MgTl2SiSe4 (space group I-42m) by LDA (remark: doubtful: the gap is so narrow that the bands may be inverted) → directionally averaged hole effective mass (harmonic mean) 0.460 m₀
Cu2HPS4 (space group P1) by PBEsol (remark: doubtful) → directionally averaged hole effective mass (harmonic mean) 1.046 m₀
WMoS2Se2 (space group Pmc21), isolated sheet, 2-layer by vdW-DF3-opt2 → directionally averaged hole effective mass (harmonic mean) 1.246 m₀
NaLiTa2S4 (space group P-3m1) by r2SCAN+D3(BJ)-ATM → directionally averaged hole effective mass (harmonic mean) 0.567 m₀
BaSrCuSi2O7 (space group P21) by r2SCAN (remark: doubtful) → directionally averaged hole effective mass (harmonic mean) 2.304 m₀
FrCrSe2 (space group R3m) by r2SCAN → directionally averaged hole effective mass (harmonic mean) 0.612 m₀, largest local spin magnetic moment μ_spin 3.245 μB
SrMgBiI (space group R-3m) by LDA → directionally averaged hole effective mass (harmonic mean) 0.282 m₀
Cs3KV4N8 (space group P-4m2) by WC (remark: doubtful) → directionally averaged hole effective mass (harmonic mean) 0.248 m₀